The reaction SiH(NMe2)3 → Si(NMe2)3* + H* (SiH(NMe2)3 = tris(dimethylamino)silane) at a full inhibitor layer of aniline (bound by aniline → C6H6N* + ½ H2; 2.0 per nm²), less one molecule per cell, on clean W(110) (A = 1.48 nm², P = 10 Pa) was studied in transition-state theory on r2SCAN+rVV10 (remark: not checked against measurements; from a constrained structure, not a true saddle; with estimated vibrations), where its log10 of the reverse rate constant in s⁻¹ at 250 °C equals 10.0 and its log10 of the reaction probability per impingement at T = 250 °C equals 0.0.
Within transition-state theory on rev-vdW-DF2//r2SCAN+rVV10, the reaction MoO2Br2 → MoOBr2* + O* at a full inhibitor layer of acetylacetone (enol) (bound by Hacac → C5H7O2* + ½ H2; 3.3 per nm²) on clean Mo(110) (A = 1.54 nm², P = 10 Pa) (remark: not checked against measurements; from a constrained structure, not a true saddle; its electronic state is in doubt; the top may be a constrained point on the way into the layer; with estimated vibrations) is found to have a log10 of the reverse rate constant in s⁻¹ at 400 °C of 5.4.
Within transition-state theory on r2SCAN+rVV10, the reaction HfCp(NMe2)3 → C11H22HfN3* + H* (by C-H scission; HfCp(NMe2)3 = (cyclopentadienyl)tris(dimethylamido)hafnium) at a full inhibitor layer of 3-hexyne (bound by hexyne → C6H9* + ½ H2; 3.2 per nm²) on clean Ru(0001) (A = 1.57 nm², P = 10 Pa) (remark: not checked against measurements; a product has no bond to the surface, and might desorb; with estimated vibrations) is found to have a log10 of the reverse rate constant in s⁻¹ at 250 °C of 7.1.
Within transition-state theory on HSE06-D3(BJ)//r2SCAN+rVV10, the reaction O-H* + Mo(NMe2)4 → O-Mo(NMe2)3* + HNMe2 (Mo(NMe2)4 = tetrakis(dimethylamido)molybdenum) on SiOCH model surface of methylated a-SiO$_{2}$ (2.8 Si-CH$_{3}$/nm², 1.4 OH/nm²) (A = 1.45 nm², P = 10 Pa) (remark: r2SCAN+rVV10 missed its lab check on sticking probabilities; its electronic state is in doubt; one patch of a glass that a learned potential made; the slab may have a lower form) is found to have a log10 of the reverse rate constant in s⁻¹ at 250 °C of 11.8.
Within transition-state theory on HSE06-D3(BJ)//r2SCAN+rVV10, the reaction Co(CO)3(NO) → Co(CO)2(NO)* + CO on amorphous Si$_{3}$N$_{4}$ with surface densities of 4.3 NH$_{2}$ and 4.3 NH per nm² (A = 1.16 nm², P = 10 Pa) (remark: r2SCAN+rVV10 missed its lab check on sticking probabilities; its edge-sharing tetrahedra may be unusually reactive; its electronic state is in doubt; one patch of a glass that a learned potential made; the slab has a lower form) is found to have a log10 of the reverse rate constant in s⁻¹ at 250 °C of 6.2 and a log10 of the reaction probability per impingement at T = 250 °C of -8.6.
Within transition-state theory on ωB97M-V//r2SCAN+rVV10, the reaction O-H* + Hf(NMe2)4 → O-Hf(NMe2)3* + HNMe2 (Hf(NMe2)4 = tetrakis(dimethylamido)hafnium) at a full inhibitor layer of butanethiol (bound by BuSH + OH* → C4H9S* + H2O; 3.3 per nm²), less one molecule per cell, on a-HfO$_{2}$ (6.7 OH/nm²) (A = 1.19 nm², P = 10 Pa) (remark: not checked against measurements; an unconfirmed saddle; one patch of a glass that a learned potential made; with estimated vibrations) is found to have a log10 of the reverse rate constant in s⁻¹ at 250 °C of 7.1 and a log10 of the reaction probability per impingement at T = 250 °C of 0.0.
Within transition-state theory on optB88-vdW//r2SCAN+rVV10, the reaction RuO4 → RuO3* + O* at a full inhibitor layer of butanethiol (bound by BuSH → C4H9S* + ½ H2; 6.1 per nm²) on clean Cu(111) (A = 1.48 nm², P = 10 Pa) (remark: not checked against measurements; from a constrained structure, not a true saddle; includes a rearrangement of the surface; the inhibitors move aside, over an unknown barrier; the top may be a constrained point on the way into the layer; with estimated vibrations) is found to have a log10 of the reverse rate constant in s⁻¹ at 250 °C of -5.8 and a log10 of the reaction probability per impingement at T = 250 °C of -8.9.
The reaction O-H* + Mo(NMe2)4 → O-Mo(NMe2)3* + HNMe2 (Mo(NMe2)4 = tetrakis(dimethylamido)molybdenum) at a full inhibitor layer of bis(dimethylamino)dimethylsilane (bound by SiMe2(NMe2)2 + H* → SiC4H12N* + C2H7N; 1.8 per nm²) on a-Al$_{2}$O$_{3}$ (7.2 OH/nm²) (A = 1.11 nm², P = 10 Pa) was studied in transition-state theory on rev-vdW-DF2//r2SCAN+rVV10 (remark: not checked against measurements; from a constrained structure, not a true saddle; its electronic state is in doubt; one patch of a glass that a learned potential made; the slab has a lower form; with estimated vibrations), where its log10 of the reverse rate constant in s⁻¹ at 250 °C equals 11.0.
Within transition-state theory on optB88-vdW//r2SCAN+rVV10, the reaction [C2H3O2]* + Zr(NMe2)4 → NMe2* + [C2H3O2]Zr(NMe2)3* (Zr(NMe2)4 = tetrakis(dimethylamido)zirconium) at a full inhibitor layer of acetic acid (bound by AcOH → C2H3O2* + ½ H2; 5.6 per nm²) on TiN(100) (clean surface) (A = 1.78 nm², P = 10 Pa) (remark: not checked against measurements; a higher saddle may lie on the way; an unconfirmed saddle; with estimated vibrations) is found to have a log10 of the reverse rate constant in s⁻¹ at 250 °C of 1.1.
Within transition-state theory on rev-vdW-DF2//r2SCAN+rVV10, the reaction O-H* + Ru(EtCp)2 → O-Ru(EtCp)* + EtCpH (Ru(EtCp)2 = bis(ethylcyclopentadienyl)ruthenium) on a-InGaZnO$_{4}$ (6.9 OH/nm²) (A = 1.16 nm², P = 10 Pa) (remark: this method missed its lab check on sticking probabilities; one patch of a glass that a learned potential made; the slab has a lower form) is found to have a log10 of the reverse rate constant in s⁻¹ at 250 °C of 7.9 and a log10 of the reaction probability per impingement at T = 250 °C of -16.4.